DFT results

Compound, Space group, System, Method, Remark, Result, measured
rhombohedral Bi2Se3, R-3m, "C-for-Se substitution (3-fold site), 4.76% C-doped", HSE06+D3(BJ), "doubtful: the moment doesn't fit the electron count, so bands are partly filled on this k-mesh", calculated width of the largest electronic gap close to EF 0.602 eV; calculated energy gap between occupied and unoccupied states 0.000 eV; total spin magnetic moment of the cell 1.75 μB; largest atomic spin magnetic moment 0.473 μB, "undoped Bi2Se3 (tetradymite, R-3m): band gap = 0.27 eV (298 K)"
ThZrTiO6, Cm, -, r2SCAN+D3(BJ)-ATM, doubtful: it includes the strain energy of another functional's geometry, alloy formation enthalpy from the C2/m parent compounds ThTi2O6 and ThZr2O6 13.20 meV atom⁻¹, -
Ta5Nb3Co8, Cm, -, r2SCAN+rVV10, doubtful: it includes the strain energy of another functional's geometry, formation enthalpy -0.12 eV/atom, -
Ag3Br3Cl2, Cm, -, r2SCAN, -, formation enthalpy -0.52 eV/atom, -
YSc2Ni3, P4/mmm, -, HSE06, -, calculated Eg 0.00 eV, -
ordered GaP0.8As0.2, I-4m2, "(100)-oriented surface, 7.8 Å thick film", HSE06, -, calculated smallest valence-to-conduction band gap at the same k-point 2.390 eV, "GaP0.8As0.2 (alloy, F-43m): smallest direct gap = 2.44 eV (polycrystal, 1e+17 carriers per cm³, 300 K, electroreflectance)"
HfTi2GeO8, Immm, -, LDA+U, -, calculated Eg 1.99 eV, -
HfTi4C2N3, I4mm, "(110)-oriented surface, 4.3 Å thick film", r2SCAN, -, work function Φ 2.73 eV, -
CsCrSe2, R-3m, -, HISS, -, average electron effective mass 0.40 m_e, -
Ta4NbC4, I4/m, -, r2SCAN, -, D(E) averaged from about 0.4 eV below to about 0.4 eV above EF 0.333 states/eV per atom, -
SrAgTeF, P4/nmm, "(100)-oriented surface, 4.3 Å thick film", PBEsol, -, calculated Eg 0.85 eV, -
HfTaN2, P-3m1, "Sn substituting for Hf, 1 in 9", r2SCAN, -, D(E) averaged from about 0.4 eV below to about 0.4 eV above EF 0.333 states/eV per atom, -